r2SCAN meta-GGA gives Ag2 Ga1 Rh1 (P4/mmm) a reflectivity at 450 nm of 49 %, a reflectivity at 550 nm of 48 %, a reflectivity at 633 nm of 54 % and a reflectivity at 650 nm of 55 %.
r2SCAN meta-GGA predicts that Ga4 Pd1 Rh2 Sr1 (R-3m) has a reflectivity at 450 nm of 44 %, a reflectivity at 550 nm of 53 %, a reflectivity at 633 nm of 60 % and a reflectivity at 650 nm of 59 %.
r2SCAN meta-GGA predicts that ordered Y3AsTe0.5S1.5 (C2/m) has a reflectivity at 450 nm of 21 %, a reflectivity at 550 nm of 17 %, a reflectivity at 633 nm of 19 % and a reflectivity at 650 nm of 26 %.
r2SCAN meta-GGA predicts that Ga1 Sn3 Y4 (Pmm2) has a reflectivity at 450 nm of 45 %, a reflectivity at 550 nm of 44 %, a reflectivity at 633 nm of 41 % and a reflectivity at 650 nm of 41 %.
r2SCAN meta-GGA predicts that Au1 La1 Sr1 Zn1 (P4mm) has a reflectivity at 450 nm of 51 %, a reflectivity at 550 nm of 64 %, a reflectivity at 633 nm of 63 % and a reflectivity at 650 nm of 64 %.
r2SCAN meta-GGA gives ordered SrCuSb0.5As0.5 (P-6m2) a reflectivity at 450 nm of 48 %, a reflectivity at 550 nm of 51 %, a reflectivity at 633 nm of 47 % and a reflectivity at 650 nm of 46 %.
r2SCAN meta-GGA predicts that ordered LaGa0.5Al1.5 (Pmm2) has a reflectivity at 450 nm of 49 %, a reflectivity at 550 nm of 46 %, a reflectivity at 633 nm of 46 % and a reflectivity at 650 nm of 46 %.
r2SCAN meta-GGA gives Pt4 Sb3 Sr2 Zn1 (P-4m2) a reflectivity at 450 nm of 47 %, a reflectivity at 550 nm of 51 %, a reflectivity at 633 nm of 51 % and a reflectivity at 650 nm of 51 %.
r2SCAN meta-GGA predicts that Mg5Rh4Zn (P4/mmm) has a reflectivity at 450 nm of 54 %, a reflectivity at 550 nm of 66 %, a reflectivity at 633 nm of 69 % and a reflectivity at 650 nm of 69 %.
r2SCAN meta-GGA predicts that Mn2 Rh1 Si1 (I-4m2) has a reflectivity at 450 nm of 51 %, a reflectivity at 550 nm of 53 %, a reflectivity at 633 nm of 54 % and a reflectivity at 650 nm of 54 %.
r2SCAN meta-GGA predicts that Au1 Ga1 Li2 (F-43m) has a reflectivity at 450 nm of 76 %, a reflectivity at 550 nm of 88 %, a reflectivity at 633 nm of 90 % and a reflectivity at 650 nm of 90 %.
r2SCAN meta-GGA gives ZrNb3B4 (Pmm2) a reflectivity at 450 nm of 45 %, a reflectivity at 550 nm of 47 %, a reflectivity at 633 nm of 50 % and a reflectivity at 650 nm of 51 %.